Formula & Space group & System & Method & Remark & Result \\
\hline
InGa$_{2}$AlAs$_{4}$ & Pmm2, #25 & under biaxial strain of +0.8% in the (100) plane & PBEsol & without LO-TO splitting & top optical phonon 361 cm⁻¹ \\
MgZn7O8 & P3m1 & -1.5% biaxial strain in the (0001) plane & PBEsol & - & energy relative to the unstrained cell 3.565 meV/atom; mean in-plane stress, positive in tension -3.244 GPa \\
CaZnW2O8 & I-4 & - & PBEsol & - & energy of formation -2.3 eV per atom \\
L21 TaRu$_{2}$Al & - & - & r2SCAN & without LO-TO splitting & top optical phonon 307 cm⁻¹ \\
CdZn$_{2}$S$_{2}$Se & I-4m2, #119 & under an applied pressure of 2 GPa & PBEsol & without LO-TO splitting & top optical phonon 318 cm⁻¹ \\
GaAl$_{4}$Sb$_{5}$ & Cm, #8 & - & r2SCAN & - & hole mass (harmonic mean over directions) 0.176 m_e \\
CuZrGe & I4/mmm & - & PET-OMat-S (machine-learned potential) & without LO-TO splitting & top optical phonon 245 cm⁻¹ \\
Hg4ZnSe2Te3 & R3m & - & Stillinger-Weber (force field) & - & volume 30 Å³ per atom \\
BaAg$_{2}$HfSe$_{2}$S$_{2}$ & C2, #5 & - & PET-OMat-S+D3(BJ) (machine-learned potential) & - & energy of formation -1.1 eV per atom \\
V$_{2}$MoAl & P4$_{2}$/mmc, #131 & - & PBEsol & - & density of states within about 0.2 eV of the Fermi level 1.320 states/eV per atom; shear modulus (Hill average) 60.38 GPa; Young's modulus (Hill average) 164.2 GPa; elastic constant C11 331.0 GPa; elastic constant C12 119.9 GPa; elastic constant C13 140.8 GPa \\
NiSbTe & Pmn21 & - & r2SCAN & - & volume 22 Å³ per atom \\
ScTaAl4 & F-43m & - & PBEsol & without LO-TO splitting & top optical phonon 531 cm⁻¹ \\
cubic Laves phase SrPd2 & Fd-3m & - & HSE06 & - & density of states within about 0.2 eV of the Fermi level 0.303 states/eV per atom \\
ScIrCoIn & F-43m, #216 & - & GAM & - & energy of formation -0.3 eV per atom \\
LaZnGa$_{2}$Al$_{4}$ & P4/mmm, #123 & - & r2SCAN & - & density of states within about 0.2 eV of the Fermi level 0.322 states/eV per atom \\
B2 CoAl & Pm-3m & - & HSEsol & without LO-TO splitting & top optical phonon 350 cm⁻¹ \\
La$_{2}$Ni$_{8}$SiGe & Immm, #71 & - & PET-OMat-S (machine-learned potential) & - & shear modulus (Hill average) 53.00 GPa; Young's modulus (Hill average) 140.4 GPa; highest zone-centre vibration of the computed cell 338.3 cm⁻¹; energy of mixing from LaNi4Si and LaNi4Ge in the Cmmm structure -0.284 meV/atom; Poisson's ratio (Hill average) 0.324; longitudinal speed of sound in a polycrystal 5.031 km/s \\
Sr4Pd4SbAs3 & Imm2 & - & r2SCAN+rVV10 & - & energy of mixing from SrPdSb and SrPdAs in the P63/mmc structure 7.464 meV/atom \\
InPbO3 & P-31m & - & MACE-MPA-0 (machine-learned potential) & - & elastic constant C44 12.41 GPa; Poisson's ratio (Hill average) 0.291; longitudinal speed of sound in a polycrystal 3.537 km/s; transverse speed of sound in a polycrystal 1.919 km/s; elastic Debye temperature 237.9 K \\
Nb$_{4}$CuIn & I422, #97 & - & AM05 & - & theoretical band gap 0.0 eV \\
Sn$_{3}$SiGe$_{4}$ & Pmm2, #25 & under an applied pressure of 6 GPa & rMS-RPBEl & - & density of states within about 0.2 eV of the Fermi level 0.039 states/eV per atom \\
In$_{4}$GaP$_{2}$As$_{3}$ & R3m, #160 & - & PET-OMat-S (machine-learned potential) & - & elastic constant C44 25.06 GPa; Poisson's ratio (Hill average) 0.269; Vickers hardness (empirical estimate) 4.323 GPa; longitudinal speed of sound in a polycrystal 4.266 km/s; transverse speed of sound in a polycrystal 2.399 km/s; elastic Debye temperature 264.2 K \\
Ga$_{2}$AlNP$_{2}$ & I-4m2, #119 & -3.6% biaxial strain parallel to (001), zero out-of-plane strain & PBEsol+D3(BJ) & - & theoretical band gap 0.5 eV \\
TiW$_{2}$MoS$_{2}$Se$_{6}$ & Pmm2, #25 & - & SCAN+rVV10 & - & density of states within about 0.4 eV of the Fermi level 0.325 states/eV per atom \\